DFT results

Crystal; Symmetry; System; Functional; Remark; Result; lab value
InSbTe3; -; sheet; PBEsol; -; calculated VBM–CBM gap 0.24 eV; -
Ti2NbMoN4; P-3m1; neutral Mo vacancy, 32-atom cell; rev-vdW-DF2; -; density of states within about 0.4 eV of the Fermi energy 0.631 states/eV per atom; -
Na; Im-3m; -; PBEsol; -; "unscreened plasma energy averaged over polarisation directions 6.046 eV; bulk resistivity × MFP, directional mean 13.90 10⁻¹⁶ Ω m²"; plasma energy = 5.91 eV (from optical plasma edge, core polarisation neglected)
rhombohedral NbTaLi2O6; R3; neutral niobium vacancy defect, 40-atom cell, chemical potentials of the pure elements; PET-OMat-S (machine-learned potential); -; E_form 16.44 eV; -
orthorhombic calcium manganese oxide; Pnma; (100) face, 7.9 Å thin film; PBEsol; not the ground state; total magnetic moment per atom 0.60 μB per atom; -
orthorhombic ZnMg2O3; Immm; -; PBE; -; V/N 9.8 Å³ per atom; -
I-aurous bromide; -; -; PBEsol; -; formation energy from the elements -0.13 eV atom⁻¹; AuBr (phase not stated): formation enthalpy = -3.4 kcal/mol (298 K)
4H-barium ruthenium trioxide; -; ruthenium-site indium, 1/8 substitution; PBEsol; -; density of states within about 0.4 eV of the Fermi energy 0.580 states/eV per atom; -
MnPd2Li; Fm-3m; (110) surface, 6.4 Å film; PBEsol; -; total magnetic moment per atom 1.13 μB per atom; -
orthorhombic titanium(III) oxide chloride; Pmmn; -; r2SCAN; -; density of states within about 0.2 eV of the Fermi energy 0.519 states/eV per atom; -
α-PbO2-type titanium(IV) oxide; -; neutral hydrogen at an interstitial site, 24-atom simulation cell, O-rich chemical potentials; vdW-DF-cx; doubtful: it includes the strain energy of another functional's geometry; E_form 0.47 eV; -
trigonal AlGaP2; P3m1; -; PBEsol; -; V/N 20.3 Å³ per atom; -
WMoTe4; Cm; sheet, 3 layers; HSE06; -; calculated minimum direct band gap 1.440 eV; -
trigonal VTiZrN3; P3m1; -; PET-OMat-S (machine-learned potential); -; "shear modulus (VRH average) 126.8 GPa; VRH-averaged elastic modulus E 324.3 GPa; elastic stiffness coefficient c11 383.8 GPa; elastic stiffness coefficient c12 137.2 GPa; elastic stiffness coefficient c13 194.4 GPa; elastic stiffness coefficient c33 388.8 GPa"; -
hexagonal Ti2PBr; P-6m2; -; PW91+SOC; doubtful: the average over energy may be far from the value at the Fermi level itself, and can even change the other way; density of states within about 0.4 eV of the Fermi energy 0.537 states/eV per atom; -
CdI2-type magnesium diiodide; -; 2D slab, layer count 1; PBE+D3(BJ); -; calculated VBM–CBM gap 3.62 eV; -
Bi4Sb2STe8; P-1; Mg substituting for Bi (next to 2 S and 4 Te), 1 in 8; r2SCAN+rVV10; -; "unit-cell edge length a 4.276 Å; lattice constant b 10.60 Å; unit-cell parameter c 11.32 Å; average distance from the dopant site to its 6 nearest neighbors 2.911 Å; per-atom volume change ΔV/V_0 -2.198 %"; -
orthorhombic MoW2NbSe8; Pmm2; selenium-site tellurium (next to 2 Mo and 1 W), 1/16 substitution; r2SCAN; doubtful; density of states within about 0.4 eV of the Fermi energy 0.256 states/eV per atom; -
tetragonal Al4GaAsP4; I-4; -; GFN1-xTB (tight binding); -; "shear modulus (VRH average) 36.45 GPa; VRH-averaged elastic modulus E 93.07 GPa; elastic stiffness coefficient c11 110.2 GPa; elastic stiffness coefficient c12 44.72 GPa; elastic stiffness coefficient c13 53.23 GPa; elastic stiffness coefficient c33 102.5 GPa"; -
monoclinic Ge5S2Te3; Cm; (010) face, 8.0 Å thin film; PBEsol; -; electron affinity 4.11 eV; -
MoWS3Se; -; 2D slab; PBE; -; "unit-cell edge length a 3.221 Å; lattice constant b 5.570 Å; average nearest-neighbor distance 2.433 Å; distance between the outermost atomic planes 3.289 Å; Mo–neighbour distance averaged over the 6 closest atoms 2.441 Å"; -
B1 lithium hydride; -; (110) face, 8.5 Å thin film; MACE-MPA-0 (machine-learned potential); -; γ_surf 0.93 J m-2; -
trigonal Zn3Hg3Se3Te2S; P31m; neutral mercury-on-zinc antisite, 36-atom simulation cell; r2SCAN; -; "average outward breathing displacement of the defect's nearest neighbours 0.167 Å; largest host-atom relaxation distance 0.181 Å"; -
tolbachite (CuCl2); C2/m; sheet, 3 layers; PBE+D3(BJ); -; cleavage energy 0.23 J m-2; -